Formula, Space group, System, Theory, Remark, Surface formation energy [J m-2], measured
Ag4In, "R-3m, No. 166", "(10-11) slab, 5.1 Å film", DFT-PBEsol, -, 0.83, -
SrMgPdAg, "R3m, No. 160", "(11-20) slab, 4.6 Å film", HISS+SOC, doubtful: it includes the strain energy of another functional's geometry, 0.73, -
NiCu3Al6, "P3m1, No. 156", "(11-20) slab, 8.2 Å film", MS-PBEl, doubtful: it includes the strain energy of another functional's geometry, 1.25, -
Mg2HgZn2Se5, I-4m2, "(100) surface, 4.1 Å film", DFT (r2SCAN), -, 0.34, -
LaInOSe2, "P4/nmm, No. 129", "(100) slab, 6.1 Å film", hybrid DFT (HSE06), -, 0.62, -
LaPd5Al2, "I4/mmm, No. 139", "(100) slab, 10.4 Å film", PET-MAD-S 1.6 (machine-learned potential), -, 1.46, -
PtSeTe, P21/m, "(010) surface, 3.9 Å film", DFT-PBEsol, -, 0.70, -
Cd5S2Se3, I-4m2, "(100) surface, 4.2 Å film", DFT-PBEsol, -, 0.31, -
RbH2OF, Pnma, "(010) surface, 6.2 Å film", DFT-PBEsol, -, 0.25, -
BaTiO3, C2/m, "(001) surface, 6.0 Å film", r2SCAN+D3(BJ)-ATM, -, 0.94, -
Cd4HgTe5, "I-4m2, No. 119", "(100) slab, 9.2 Å film", r2SCAN+D3(BJ)-ATM, doubtful: it includes the strain energy of another functional's geometry, 0.32, -
Ni, "Fm-3m, No. 225", "(311) slab, 11.5 Å film", DFT (LDA), doubtful: it includes the strain energy of another functional's geometry, 2.97, Ni (Fm-3m): mean surface energy 2.28 J/m²
K2TlBr3, "Immm, No. 71", "(010) slab, 13.1 Å film", DFT (r2SCAN), -, 0.12, -
CuSn4, "P4/nbm, No. 125", "(100) slab, 12.6 Å film", DFT-PBEsol, doubtful: this method may have relaxed the cell to another structure than the given one, 0.68, -
AlSiP3, "Pnma, No. 62", "(001) slab, 6.1 Å film", DFT-PBEsol, -, 0.49, -
LiYS2, "I41/amd, No. 141", "(110) slab, 9.5 Å film", DFT-PBEsol, -, 0.98, -
Rb2K2OBr2, I4/mmm, "(100) surface, 10.3 Å film", hybrid DFT (HSE06), -, 0.19, -
VGaO3, "P63/mmc, No. 194", "(10-10) slab, 10.9 Å film", DFT (r2SCAN), doubtful, 1.33, -
Ba2TiS3Se, "Immm, No. 71", "(010) slab, 9.8 Å film", DFT (r2SCAN), -, 0.41, -
Ru2CoCuAl4, P4mm, "(110) surface, 6.3 Å film", DFT-PBEsol, -, 2.13, -
Pd8AuIn2, "C2/m, No. 12", "(100) slab, 13.4 Å film", hybrid DFT (HSE06), doubtful: it includes the strain energy of another functional's geometry, 1.39, -
Y3Cu4Si2, C2/m, "(001) surface, 7.7 Å film", DFT (r2SCAN), -, 1.23, -
Ru3RhPt2, "P3m1, No. 156", "(11-20) slab, 5.4 Å film", HSE03, doubtful: it includes the strain energy of another functional's geometry, 2.89, -
KScSe2, "R-3m, No. 166", "(11-20) slab, 3.9 Å film", DFT (r2SCAN), -, 0.36, -
Al5P2As2Sb, "R3m, No. 160", "(11-20) slab, 6.0 Å film", hybrid DFT (HSE06), -, 0.81, -
BiIn3Se6, P21/m, "(010) surface, 8.3 Å film", r2SCAN+rVV10, -, 0.42, -
In2AlPSb2, "I-4m2, No. 119", "(100) slab, 4.4 Å film", DFT-PBEsol, -, 0.47, -
Mg3RuRh2Sn3, "P-62m, No. 189", "(10-10) slab, 13.0 Å film", PET-OMat-S (machine-learned potential), -, 1.15, -
La2RuCo3, "P63/mmc, No. 194", "(10-10) slab, 4.4 Å film", hybrid DFT (HSE06), doubtful: it includes the strain energy of another functional's geometry, -0.21, -
WNi2, "Immm, No. 71", "(110) slab, 10.6 Å film", WC, doubtful: it includes the strain energy of another functional's geometry, 2.69, -
Nb5Pd2, "I4/mmm, No. 139", "(100) slab, 6.6 Å film", hybrid DFT (HSE06), doubtful: it includes the strain energy of another functional's geometry, 2.57, -
MgPtPdAl, "F-43m, No. 216", "(110) slab, 4.4 Å film", DFT (r2SCAN), -, 1.25, -